Simulation summary

Calculations on GeH4(ads) on β-Si3N4(0001), surface termination 6.0 NH2/nm² + 6.0 NH/nm² (adsorbed as the whole molecule, 0.67 per square nanometre) with HSE06-D3//r2SCAN+rVV10 (remark: not checked against measurements) yield an adsorption energy (negative if bound) of -0.29 eV.
With ωB97M-V//ωB97X-D3(BJ), we obtain for the gas-phase dissociation In(iPr-fmd)2⁺ → In(iPr-fmd) + iPr-fmd⁺ (rearranged) (iPr-fmd: N,N'-diisopropylformamidinato) (remark: not checked against measurements) a dissociation energy at 0 K of 2.25 eV.
Calculations on La_i in a-SiOCN:H (11% H) (q = +2, ensemble mean over amorphous models, lowest-energy site in each) with r²SCAN (remark: this method missed its lab check; the glass is a bond-switching model; charge or spin leaves the guest in some cells) yield a distance from La to its nearest atom of 2.43 Å.
With ωB97M-V//ωB97X-D3(BJ), we obtain for the gas-phase DEA pathway from W(CO)2(NO) to the fragment anion NO⁻ and its neutral counterpart W(CO)2 (remark: not checked against measurements; unsure, as CCSD(T) disagrees) a thermochemical threshold energy at 0 K of 2.84 eV.
With ωB97M-V/C-PCM//B3LYP-D4, we obtain for the cleavage of the Si–Ge bond by HCl in water for the SiH2(GeH3)-GeH3 cluster model of SiGe (direct reaction with 1 M pre-associated etchant without forming an adduct, 3 extra explicit solvent waters) (remark: this method missed its lab check) a Gibbs energy of the reactant complex relative to the separated reactants (25 °C) of 48.9 kJ/mol, a Gibbs energy of the intermediate relative to the separated reactants (with the bond broken and a new group on the center, 25 °C) of 121.3 kJ/mol and a Gibbs energy of the product complex relative to the separated reactants (25 °C) of -16.3 kJ/mol.
With LAK on r2SCAN geometries, we obtain for an O atom (bonded to 1 In and 2 Ga; to 2 In and 2 Ga without the defect; 2.32 Å from the defect) at an O vacancy holding one H (charge -1; as H on metal; the missing O was bonded to 2 In and 1 Ga; nearest metals Ga at 1.8 Å, In at 2.2 Å, In at 2.2 Å, Ga at 3.4 Å and In at 3.5 Å) in amorphous In-Ga-Zn-O (In:Ga:Zn = 2:3:1) (remark: such values missed their lab check; a learned potential made the glass; it may ionize in a larger cell; metals trap two of the electrons, and in HSE06 such forms are almost never as stable as charge +1; includes a lasting rearrangement of the glass) a quadrupole coupling C_Q of ¹⁷O of 3.34 MHz.
Calculations on As on Zn's site in wurtzite ZnO (P63mc) (charge +1, no free-carrier scattering, 1e20 defects/cm³, averaged over directions) with r2SCAN + T-matrix and Boltzmann transport (remark: this method missed its lab check on dopants that give free carriers; the defect's scattering is probably a little low) yield a lattice thermal conductivity at 300 K (with only the defect's force-constant change) of 24.9 W/(m K).
Calculations on a periodically ordered alloy containing 1 Ga_Al per 6 Al lattice sites in AlN (#186) (wurtzite-type, uncharged Al5GaN6 cell in space group P31m, [0001] tensile loading with all other stresses relaxed to zero) with r²SCAN (remark: not checked against measurements; earlier instabilities weren't tested) yield an ideal tensile strength (first peak of the true stress) of 41.0 GPa, an engineering tensile strain at the peak stress of 15 % and a change in the ideal tensile strength from the pure host's of -4.1 %.
Calculations on the gas-phase dissociative electron attachment e⁻ + HfCl3(NSi2H6) → HfCl3⁻ + NSi2H6 with r2SCAN-D4//ωB97X-D3(BJ) (remark: not checked against measurements) yield a thermochemical threshold energy at 0 K of 3.70 eV.
With r²SCAN, we obtain for an O atom (bonded to 2 In, 1 Ga and 1 Zn at 1.84 to 2.21 Å) in amorphous In-Ga-Zn-O (In:Ga:Zn = 5:1:3) (no defects, quench #1) (remark: such values missed their lab check; a learned potential made the glass) a quadrupole coupling C_Q of ¹⁷O of -2.44 MHz and a field-gradient asymmetry η of 0.53.
Calculations on the oxygen recoil atom in HfO2 (monoclinic baddeleyite lattice (a < b < c, β = 99°), single 24.8 eV recoil of an atom with 4-fold Hf coordination, simulation box of 192 atoms at 0 K, initial velocity roughly 3° from [010] and 48° from the vector to a bonded neighbor, along a line passing 0.4 Å from the O atom 2.7 Å in front) with r2SCAN molecular dynamics (remark: may be off, as a trajectory didn't conserve energy well) yield a kinetic energy of the struck atom (at 2.6 fs) of 23.37 eV, a kinetic energy of the struck atom (at 3.91 fs) of 21.63 eV, a kinetic energy of the struck atom (at 5.92 fs) of 17.91 eV, a kinetic energy of the struck atom (at 8.84 fs) of 12.37 eV, a kinetic energy of the struck atom (at 12.27 fs) of 8.84 eV and a kinetic energy of the struck atom (at 18.71 fs) of 4.58 eV.
With HSE06, we obtain for substitutional Cu on the Mo site in freestanding 2H-MoTe2 monolayer (remark: such values missed their lab check) a transition level above valence band (+2/+1) of -0.35 eV, a transition level below conduction band (+2/+1) of 1.92 eV, a transition level relative to the vacuum level (+2/+1) of -5.56 eV, a transition level above valence band (+1/0) of 0.31 eV, a transition level below conduction band (+1/0) of 1.26 eV and a transition level relative to the vacuum level (+1/0) of -4.91 eV.